Simulation summary

We ran HSE06+rVV10 on r2SCAN+rVV10 geometries on isolated Li atom on defective free-standing ML 1H-MoS2 (one V_S, upper S sublayer) (where it lands from above, in a periodic sheet of 80 atoms) and found that its highest filled level relative to the vacuum (on the atom's side) is -5.49 eV and its lowest empty level relative to the vacuum (on the atom's side) is -4.31 eV. We ran r2SCAN+rVV10 on one Zn atom on unsupported monolayer 1H-MoS2 with a 21.8° tilt boundary of pentagon-heptagon pairs, S-S bonded (where it lands, in a periodic sheet of 120 atoms) (remark: the cell has a second, opposite boundary) and found that its highest filled level relative to the vacuum (on the atom's side) is -5.50 eV and its lowest empty level relative to the vacuum (on the atom's side) is -5.44 eV. When single Ti atom on freestanding 1H-phase MoSe2 monolayer with both Se atoms removed from each of two neighbouring columns (where it lands, in a periodic sheet of 77 atoms) is calculated with HSE06+rVV10 on r2SCAN+rVV10 geometries, the highest filled level relative to the vacuum (on the atom's side) is -5.41 eV and the lowest empty level relative to the vacuum (on the atom's side) is -4.65 eV. We ran HSE06+rVV10 on r2SCAN+rVV10 geometries on free-standing monolayer h-BN with a six-atom hole (one ring) whose 6 rim atoms each carry one H (in a periodic sheet of 72 atoms) and found that its highest filled level relative to the vacuum is -6.64 eV and its lowest empty level relative to the vacuum is -1.07 eV. We ran HSE06+rVV10 on r2SCAN+rVV10 geometries on one Nb atom on a free-standing 1H-WS2 sheet with an isolated W vacancy (where it lands, in a periodic sheet of 80 atoms) and found that its highest filled level relative to the vacuum (on the atom's side) is -6.17 eV and its lowest empty level relative to the vacuum (on the atom's side) is -5.80 eV. We ran r2SCAN+rVV10 on Rh adatom on a free-standing 1H-MoSe2 monolayer with a V_Se2 column vacancy (top and bottom Se of the same column missing) (where it lands, in a periodic sheet of 79 atoms) and found that its highest filled level relative to the vacuum (on the atom's side) is -5.25 eV and its lowest empty level relative to the vacuum (on the atom's side) is -4.57 eV. When single Sn atom on a pristine 2D GaS sheet, one monolayer thick and freestanding (where it lands, in a periodic sheet of 64 atoms) is calculated with HSE06+rVV10 on r2SCAN+rVV10 geometries, the highest filled level relative to the vacuum (on the atom's side) is -4.56 eV and the lowest empty level relative to the vacuum (on the atom's side) is -3.78 eV. We ran HSE06+rVV10 on r2SCAN+rVV10 geometries on one Mn atom on free-standing monolayer 1H-MoSe2 with a vacancy of one Mo and all its six Se neighbours (where it lands, in a periodic sheet of 74 atoms) and found that its highest filled level relative to the vacuum (on the atom's side) is -5.66 eV and its lowest empty level relative to the vacuum (on the atom's side) is -5.15 eV. We ran r2SCAN+rVV10 on single In atom on unsupported 1H-phase MoS2 monolayer with a pore left by removing one Mo and its full shell of six S (where it lands, in a periodic sheet of 74 atoms) and found that its highest filled level relative to the vacuum (on the atom's side) is -5.87 eV and its lowest empty level relative to the vacuum (on the atom's side) is -5.48 eV. When one Sb atom on free-standing pristine monolayer 1T-PtSe2 (where it lands, in a periodic sheet of 48 atoms) is calculated with r2SCAN+rVV10, the highest filled level relative to the vacuum (on the atom's side) is -5.22 eV and the lowest empty level relative to the vacuum (on the atom's side) is -4.72 eV. We ran r2SCAN+rVV10 on W adatom on freestanding 1H-MoS2 (monolayer) with a triple S-column vacancy around one ring (where it lands, in a periodic sheet of 75 atoms) and found that its highest filled level relative to the vacuum (on the atom's side) is -5.61 eV and its lowest empty level relative to the vacuum (on the atom's side) is -4.80 eV. We ran r2SCAN+rVV10 on one Rh atom on free-standing pristine monolayer 1H-MoS2, at 4% biaxial tension (where it lands, in a periodic sheet of 81 atoms) and found that its highest filled level relative to the vacuum (on the atom's side) is -5.56 eV and its lowest empty level relative to the vacuum (on the atom's side) is -5.22 eV. We ran r2SCAN+rVV10 on Ti/1T-ZrS2 monolayer with one upper-face S monovacancy (one Ti atom, no substrate) (where it lands from above, in a periodic sheet of 47 atoms) and found that its highest filled level relative to the vacuum (on the atom's side) is -4.90 eV and its lowest empty level relative to the vacuum (on the atom's side) is -4.75 eV. When Cu adatom on freestanding pristine h-BN monolayer, biaxially stretched by 6% (where it lands, in a periodic sheet of 72 atoms) is calculated with HSE06+rVV10 on r2SCAN+rVV10 geometries, the highest filled level relative to the vacuum (on the atom's side) is -4.13 eV and the lowest empty level relative to the vacuum (on the atom's side) is -2.26 eV. When single Nb atom on freestanding monolayer 1H-MoS2 with an O_S substitutional defect in the upper face (where it lands from above, in a periodic sheet of 81 atoms) is calculated with HSE06+rVV10 on r2SCAN+rVV10 geometries, the highest filled level relative to the vacuum (on the atom's side) is -4.79 eV and the lowest empty level relative to the vacuum (on the atom's side) is -4.04 eV. We ran HSE06+rVV10 on r2SCAN+rVV10 geometries on one Sn atom on free-standing monolayer h-BN with a single B vacancy whose 3 rim atoms are replaced by O (where it lands, in a periodic sheet of 71 atoms) and found that its highest filled level relative to the vacuum (on the atom's side) is -4.07 eV and its lowest empty level relative to the vacuum (on the atom's side) is -2.24 eV. When one Al atom on free-standing monolayer h-BN with a single B vacancy, at 2% biaxial tension (where it lands, in a periodic sheet of 71 atoms) is calculated with HSE06+rVV10 on r2SCAN+rVV10 geometries, the highest filled level relative to the vacuum (on the atom's side) is -6.57 eV and the lowest empty level relative to the vacuum (on the atom's side) is -1.12 eV. When single V atom on freestanding monolayer h-BN with one B vacancy (where it lands, in a periodic sheet of 71 atoms) is calculated with HSE06+rVV10 on r2SCAN+rVV10 geometries, the highest filled level relative to the vacuum (on the atom's side) is -5.21 eV and the lowest empty level relative to the vacuum (on the atom's side) is -2.37 eV. We ran HSE06+rVV10 on r2SCAN+rVV10 geometries on one Ga atom on free-standing monolayer 1H-MoS2 with one Mo vacancy (where it lands, in a periodic sheet of 80 atoms) and found that its highest filled level relative to the vacuum (on the atom's side) is -6.28 eV and its lowest empty level relative to the vacuum (on the atom's side) is -5.17 eV. When isolated Rh atom on a suspended pristine 1H-MoTe2 monolayer (where it lands, in a periodic sheet of 63 atoms) is calculated with HSE06+rVV10 on r2SCAN+rVV10 geometries, the highest filled level relative to the vacuum (on the atom's side) is -5.13 eV and the lowest empty level relative to the vacuum (on the atom's side) is -4.14 eV. We ran r2SCAN+rVV10 on an isolated Sr atom on suspended single-layer h-BN containing a hexavacancy whose 6 edge atoms are each passivated by one H (where it lands, in a periodic sheet of 72 atoms) and found that its highest filled level relative to the vacuum (on the atom's side) is -3.31 eV and its lowest empty level relative to the vacuum (on the atom's side) is -1.92 eV.